Calculated properties

1. (110) Ti2ZnAl surface in P4/mmm: DFT-PBEsol E_surf 1.90 J/m^2
2. (11-20) La2AlRhO6 surface in R-3: DFT-r2SCAN E_surf 1.46 J/m^2
3. Ti4V2Ga2Ge4C3 in C2/c, (001) surface: DFT-PBEsol E_surf 1.47 J/m^2
4. (111) magnesium fluoride surface in Fd-3m: r2SCAN+rVV10 E_surf 0.39 J/m^2